Calculated properties

At the DFT (r2SCAN) level, monoclinic ordered Ba0.5Ca1.5Ag (space group C2/m) shows a principal EFG component Vzz at the Ba site of -7.06 ×10²¹ V/m², a (Vxx − Vyy)/Vzz at the Ba site of 0.22, a magnitude of the Ba quadrupole coupling constant of 40.3 MHz and a highest Ba NQR frequency of 20.3 MHz.
According to DFT (r2SCAN), orthorhombic LaNiZnGa2 (space group Imm2) has an abs. cross section per particle volume (small sphere in water, 400–700 nm) of 18 μm²/μm³ and an abs. cross section per particle volume (small sphere in water, 700–1350 nm) of 5.7 μm²/μm³.
At the DFT (r2SCAN) level, trigonal Hf2Ni3AuAl2 (space group P3m1) shows a mean imaginary dielectric constant ε₂ due to interband transitions at wavelengths of 800 to 2500 nm of 25.
According to DFT (r2SCAN), monoclinic Au6Sn2Bi (space group C2/c) has an average Bader volume of Au of 22.2 Å3, an average Bader volume of Sn of 19.9 Å3 and an average Bader volume of Bi of 25.4 Å3.
At the r²SCAN+rVV10 level, rhombohedral La8Ir3Te4S (space group R-3m) shows an ε2 at 0.5 eV excluding the intraband (Drude) term of 26, an ε2 at 0.75 eV excluding the intraband (Drude) term of 11, an ε2 at 1 eV excluding the intraband (Drude) term of 6.4, an ε2 at 1.25 eV excluding the intraband (Drude) term of 4.9, an ε2 at 1.5 eV excluding the intraband (Drude) term of 4.8 and an ε2 at 2 eV excluding the intraband (Drude) term of 4.2.
At the DFT (r2SCAN) level, orthorhombic Ti5Ge4 (space group Pnma) shows a V/N of 16.0 Å^3/atom.
At the DFT (r2SCAN) level, monoclinic Hf2ZrNi2Rh2As4 (space group Pm) shows an unscreened plasma frequency of 2.06 eV, an rms band velocity at the Fermi level of 2.02 ×10⁵ m/s, a resistivity–mean free path product (ρλ) of 25.9 ×10⁻¹⁶ Ω m², a lowest plasma frequency ωp of 1.33 eV, a Drude plasma energy (maximum over directions) of 2.59 eV and a figure of merit ρλ along the optimal transport axis of 17.4 ×10⁻¹⁶ Ω m².
According to r²SCAN + spin-orbit coupling, cubic BaAg4Cu3F12 (space group Im-3) has a spin magnetization of 0.12 T.